Computed values

- Zr4AuAs (P4/mcc): r²SCAN interband ε2 (0.5 eV) 65, interband ε2 (0.75 eV) 64, interband ε2 (1 eV) 43, interband ε2 (1.25 eV) 32, interband ε2 (1.5 eV) 25, interband ε2 (2 eV) 24
- LaCu₅ (F-43m): r²SCAN interband ε2 (3 eV) 14, interband ε2 (5 eV) 8.9
- LaGeSi (I-4m2): r²SCAN interband ε2 (0.5 eV) 71, interband ε2 (0.75 eV) 47, interband ε2 (1 eV) 40, interband ε2 (1.25 eV) 36, interband ε2 (1.5 eV) 26, interband ε2 (2 eV) 15
- CaCu₄Ga (P-6m2): r²SCAN interband ε2 (3 eV) 6.3, interband ε2 (5 eV) 5.5
- Ta₂PtSe₂S₄ (C2/m): r2SCAN+rVV10 interband ε2 (0.5 eV) 3.9, interband ε2 (0.75 eV) 4.1, interband ε2 (1 eV) 2.9, interband ε2 (1.25 eV) 2.3, interband ε2 (1.5 eV) 3.8, interband ε2 (2 eV) 4.2
- Sc₈P₃Te₃Se (R-3m): r²SCAN interband ε2 (0.5 eV) 37, interband ε2 (0.75 eV) 19, interband ε2 (1 eV) 12, interband ε2 (1.25 eV) 8.6, interband ε2 (1.5 eV) 7.9, interband ε2 (2 eV) 8.5
- Sr₂CaCu₂ (P4/mbm): r²SCAN interband ε2 (3 eV) 5.0, interband ε2 (5 eV) 2.1
- CaPdSn₄ (P2₁/m): r²SCAN interband ε2 (3 eV) 11, interband ε2 (5 eV) 5.6
- La2Mg6Si3 (P-62m): r²SCAN interband ε2 (3 eV) 19, interband ε2 (5 eV) 5.0
- Pt2SnTe3 (P-3m1): r2SCAN+rVV10 interband ε2 (3 eV) 14, interband ε2 (5 eV) 6.3
- CrFe₂GaC (P4/mmm): r²SCAN interband ε2 (3 eV) 13, interband ε2 (5 eV) 12
- La₂Pt₄CuGe₃ (P-4m2): r²SCAN interband ε2 (0.5 eV) 57, interband ε2 (0.75 eV) 41, interband ε2 (1 eV) 26, interband ε2 (1.25 eV) 21, interband ε2 (1.5 eV) 20, interband ε2 (2 eV) 14
- Hf₄GaP (I422): r²SCAN interband ε2 (3 eV) 15, interband ε2 (5 eV) 9.2
- Ti₆NbMo₂ (P-3m1): r²SCAN interband ε2 (0.5 eV) 121, interband ε2 (0.75 eV) 67, interband ε2 (1 eV) 47, interband ε2 (1.25 eV) 40, interband ε2 (1.5 eV) 34, interband ε2 (2 eV) 22
- Ti2AsN (R3m): r²SCAN interband ε2 (3 eV) 15, interband ε2 (5 eV) 8.3
- CoRuGaAl (F-43m): r²SCAN interband ε2 (3 eV) 11, interband ε2 (5 eV) 5.9